First-principles data

| Formula | Symmetry | Method | Remark | V/N [Å^3/atom] |
|---|---|---|---|---|
| Pd<sub>8</sub>SSe<sub>7</sub> | P1, triclinic | PET-MAD-S 1.6 (machine-learned potential) | - | 19.6 |
| Sc3In3Sb2Te4 | P-1 | DFT (r2SCAN) | - | 29.3 |
| Hg<sub>2</sub>MgS<sub>3</sub> | Cm, monoclinic | DFT (PBEsol) | - | 24.4 |
| AgAl<sub>2</sub>Ni<sub>3</sub>Ti<sub>6</sub> | I4mm, tetragonal | DFT (r2SCAN) | - | 14.8 |
| Ge<sub>3</sub>Hf<sub>4</sub>SiV<sub>4</sub> | Amm2, orthorhombic | DFT (PBEsol) | doubtful: it relaxed to a cell whose proportions differ from the given one's by over 8% | 15.9 |
| AlCd<sub>2</sub>Ir<sub>2</sub>Sn<sub>3</sub> | Cm, monoclinic | SOGGA | - | 19.4 |
| As<sub>2</sub>Sb<sub>4</sub>SeTe<sub>3</sub> | Cm, monoclinic | r2SCAN+D3(BJ) | - | 29.4 |
| Co<sub>4</sub>Ge<sub>3</sub>SiV<sub>4</sub> | P-43m, cubic | DFT (PBEsol) | - | 13.3 |
| BrClHNa | Cm, monoclinic | PET-OMAD-S (machine-learned potential) | - | 25.7 |
| ScPtAgIn | F-43m | DFT (r2SCAN) | - | 18.2 |
| Co<sub>3</sub>Nb<sub>2</sub>Zn<sub>2</sub> | R-3m, rhombohedral | DFT (r2SCAN) | - | 14.0 |
| GeHf<sub>4</sub>Si | I422, tetragonal | DFT (r2SCAN) | - | 18.8 |
| B<sub>4</sub>MoRe | Cm, monoclinic | DFT (PBEsol) | - | 8.9 |
| Cs4Pd2Te3Se | Pm | DFT (r2SCAN) | - | 37.1 |
| Ta7Nb5Cr4 | P-43m | PET-OMat-S (machine-learned potential) | - | 16.6 |
| SrMg5Pd2 | Immm | DFT (r2SCAN) | - | 22.9 |
| AgCu<sub>3</sub>Hg<sub>2</sub>S<sub>4</sub>Se<sub>4</sub>Sn<sub>2</sub> | P1, triclinic | DFT (PBEsol) | - | 23.1 |
| GeSc<sub>4</sub>SiZn<sub>6</sub> | Fmm2, orthorhombic | vdW-DF-C09 | - | 16.5 |
| As<sub>2</sub>Nb<sub>5</sub>Si | I4/mcm, tetragonal | PET-MAD-S 1.6 (machine-learned potential) | - | 16.3 |
| C<sub>2</sub>GePbSi<sub>2</sub>Sn<sub>2</sub> | C2, monoclinic | DFT (r2SCAN) | - | 19.4 |
| CrMoAg6S8 | Amm2 | SevenNet-0 (machine-learned potential) | - | 23.1 |
| Cd<sub>2</sub>Hg<sub>2</sub>S<sub>3</sub>Se<sub>2</sub>Zn | Cm, monoclinic | MACE-MPA-0 (machine-learned potential) | - | 26.7 |
| Sc<sub>3</sub>Zr | Pmmn, orthorhombic | hybrid DFT (HSE06) | - | 24.5 |
| Ca<sub>2</sub>MgO<sub>3</sub> | P-3m1, trigonal | MACE-MPA-0 (machine-learned potential) | - | 12.6 |
| LaO<sub>3</sub> | Cmcm, orthorhombic | SevenNet-0 (machine-learned potential) | - | 13.3 |
| Ta10Nb2Ru3 | Cm | DFT (PBEsol) | - | 16.6 |
| PSb<sub>5</sub>Y<sub>6</sub> | C2/m, monoclinic | DFT (PBEsol) | - | 27.5 |
| MoNb<sub>2</sub>Ta<sub>3</sub> | Cmmm, orthorhombic | DFT (PBEsol) | - | 17.1 |
| Ca<sub>5</sub>Pd<sub>2</sub> | C2/c, monoclinic | PET-OMAD-S (machine-learned potential) | - | 28.8 |
| Al<sub>8</sub>MoTaTi<sub>2</sub> | Pm, monoclinic | GAM | - | 15.3 |
| Ir3Sn | P4/mmm | DFT (r2SCAN) | - | 15.5 |
| Al<sub>4</sub>CoPt<sub>2</sub> | R-3m, rhombohedral | PET-MAD-S 1.6 (machine-learned potential) | - | 14.6 |